Calculated properties

Compound & Case & Method & Remark & Result \\
\hline
bare amorphous InGaZnO$_4$ substrate & surface Zn atom (bonded to 3 O, and to Cl of the adsorbate; 1.7 Å below the adsorbate-free surface's top heavy atom) beside reacted SiHCl3 (split into Cl2HSi (on O and Zn) and Cl (on Ga)), coverage 0.86 per nm² & r2SCAN ΔSCF on r2SCAN+rVV10 geometries & its lab check passed, but had no case like this; one small patch, and a learned potential made the glass; other products may be lower & E$_B$(Zn 2p3/2) − E$_B$(substrate Zn 2p3/2) 0.48 eV; Zn 2p3/2 CLS in the initial-state approximation, relative to the substrate peak 0.40 eV; final-state component of the Zn 2p3/2 CLS (referenced to the substrate line) 0.08 eV \\
hydroxylated wz-ZnO(0001) (5.6 μ-OH nm⁻²) & surface Zn atom (bonded to 3 O; 1.6 Å below the adsorbate-free surface's top heavy atom; one of 2 alike) beside intact adsorbed aniline, coverage 0.92 per nm² & PBEsol ΔSCF on r2SCAN+rVV10 geometries & the slab has an unscreened polarization field; the slab's own field lowers the top's lines by roughly 0.2 eV against the substrate's; a bond of the surface opens & E$_B$(Zn 2p3/2) − E$_B$(substrate Zn 2p3/2) 0.64 eV \\